## dicobalt nitride (P42/mnm, No. 136)
r2SCAN meta-GGA results
lattice parameter along the a axis: 4.404 Å
unit-cell parameter c: 2.799 Å
density: 8.066 g/cc
average nearest-neighbor distance ⟨dNN⟩: 1.858 Å
expt.: Co2N (Pnnm): density = 7.66 g/cm³ (X-ray density)

## ordered FeCoSi0.25Ge0.75 (Cm, No. 8)
PET-OMat-S (machine-learned potential) results
cell volume per atom: 12 Å³/atom

## MoCoNiSi6 (Imm2, No. 44)
MACE-MPA-0 (machine-learned potential) results
min. optical phonon freq. at Γ (imag. as negative): 129.8 cm-1

## CrNi4 (I4/m, No. 87)
MEAM (force field) results
G_VRH: 79.49 GPa
polycrystalline Young's modulus (Hill): 208.9 GPa
C11: 271.9 GPa
C12: 131.5 GPa
C13: 157.5 GPa
C33: 245.1 GPa

## AuAsO4 (C2/c, No. 15)
HSE06 hybrid DFT results
calculated electronic band gap: 3.7 eV

## Bi2OS2 (P4/nmm, No. 129)
r2SCAN+D3(BJ) results
cell volume per atom: 22 Å³/atom

## 1T-platinum disulfide (P-3m1, No. 164), +3% (10-10) biaxial strain
HSE06+D3 results
CBM effective mass: 0.33 mₑ

## SrMgTi2N4 (P4mm, No. 99)
DFT (PBEsol) results
formation energy: -1.3 eV atom⁻¹

## Ti9Cd3CN2 (P-3m1, No. 164)
SevenNet-0 (machine-learned potential) results
formation energy: -0.7 eV atom⁻¹

## VO2 (P21/c)
DFT-LDA results
DOS near EF (about ±0.4 eV): 0.538 states/eV per atom
spin polarisation of the electronic states near the Fermi level: 57.28 %
max. atomic spin moment ms: 0.784 μB

## GdSb2 (P4/nmm)
DFT (PBEsol) results
formation energy: -0.7 eV atom⁻¹

## Ba5As2OSe (P4/mmm, No. 123)
DFT-LDA results
calculated electronic band gap: 0.5 eV

## ordered SnNBr0.5I0.5 (Pmm2, No. 25)
HSE06+D3(BJ) results
formation energy: -0.2 eV atom⁻¹

## ordered Cu2Zn0.5Cd0.5O4 (F-43m, No. 216)
SevenNet-l3i5 (machine-learned potential) results
cell volume per atom: 11 Å³/atom

## ordered Cd0.2Zn0.8Se0.6Te0.4 (Cm, No. 8), +0.8% (001) biaxial strain
r2SCAN meta-GGA results
calculated lowest direct band-gap energy E_dir: 1.252 eV

## Zr6PtAl2 (P-62m, No. 189)
LAK results
remark: doubtful: it includes the strain energy of another functional's geometry
formation energy: -0.6 eV atom⁻¹